| Crystal | Symmetry | Case | Theory | Result |
|---|---|---|---|---|
| delta-Pd2Al3 | P-3m1 | +1% uniaxial strain along [1-100] | MEAM (force field) | strain-induced change in total energy 0.419 meV per atom; uniaxial stress (+ tensile, − compressive) 0.894 GPa |
| α-sodium monouranate | - | +3% [010]/[100] shear strain | PET-OMat-S+D3(BJ) (machine-learned potential) | strain-induced change in total energy 1.179 meV per atom; shear stress τ 0.912 GPa |
| Co$_3$FeSc$_2$ | No. 166 | (0001)-plane biaxial strain: -0.8% | PBEsol | strain-induced change in total energy 1.139 meV per atom; half-trace of the in-plane stress tensor (compression negative) -1.989 GPa |
| Ga$_7$P$_5$Sb$_2$ | No. 160 | (10$\bar{1}$0)-plane biaxial strain: +0.75% | SevenNet-l3i5 (machine-learned potential) | strain-induced change in total energy 0.921 meV per atom; half-trace of the in-plane stress tensor (compression negative) 0.851 GPa |
| Pb$_4$S$_2$Se$_3$Sn | No. 166 | (0001)-plane biaxial strain: +2%, cell clamped out of plane | CHGNet 0.3.0 (machine-learned potential) | strain-induced change in total energy 6.057 meV per atom; half-trace of the in-plane stress tensor (compression negative) 1.599 GPa |
| Cs2SiH6 | Fm-3m | -2% uniaxial strain along [001] | r2SCAN | strain-induced change in total energy 0.534 meV per atom; uniaxial stress (+ tensile, − compressive) -0.429 GPa |
| CaCuO$_2$ | No. 65 | (010)-plane biaxial strain: +3% | MACE-MPA-0 (machine-learned potential) | strain-induced change in total energy 17.71 meV per atom; half-trace of the in-plane stress tensor (compression negative) 7.351 GPa |
| Co3AgCu4 | Cm | +1.12% shear strain between [100] and [010] | EAM (force field) | strain-induced change in total energy 0.152 meV per atom; shear stress τ 0.349 GPa |
| Cu$_2$Pd$_3$W | No. 123 | (001)-plane biaxial strain: +2% | PET-OMAD-S (machine-learned potential) | strain-induced change in total energy 5.845 meV per atom; half-trace of the in-plane stress tensor (compression negative) 3.042 GPa |
| F$_6$K$_2$LaNa | No. 87 | (001)-plane biaxial strain: -1.5% | r2SCAN | strain-induced change in total energy 2.290 meV per atom; half-trace of the in-plane stress tensor (compression negative) -1.074 GPa |
| Ga5P3As2 | C2 | -2% biaxial strain in the (010) plane | GFN1-xTB (tight binding) | strain-induced change in total energy 5.948 meV per atom; half-trace of the in-plane stress tensor (compression negative) -2.122 GPa |
| Mg3La3NiPd2 | P-62m | +2% biaxial strain in the (10-10) plane, other dimensions held | MACE-MPA-0 (machine-learned potential) | strain-induced change in total energy 7.168 meV per atom; half-trace of the in-plane stress tensor (compression negative) 2.278 GPa |
| ClLi$_4$N | No. 166 | (10$\bar{1}$0)-plane biaxial strain: +1.5% | PET-OMat-S+D3(BJ) (machine-learned potential) | strain-induced change in total energy 1.613 meV per atom; half-trace of the in-plane stress tensor (compression negative) 1.456 GPa |
| rutile-type ruthenium(IV) oxide | - | +6.75% [100]/[001] shear strain | GFN1-xTB (tight binding) | strain-induced change in total energy 11.00 meV per atom; shear stress τ 4.885 GPa |
| GaHSiSr | No. 156 | (10$\bar{1}$0)-plane biaxial strain: +2.4% | PBEsol+D3 | strain-induced change in total energy 6.983 meV per atom; half-trace of the in-plane stress tensor (compression negative) 2.480 GPa |
| Fe2Pd3Ni3 | Pm | +0.75% biaxial strain in the (001) plane | EAM (force field) | strain-induced change in total energy 1.140 meV per atom; half-trace of the in-plane stress tensor (compression negative) 1.882 GPa |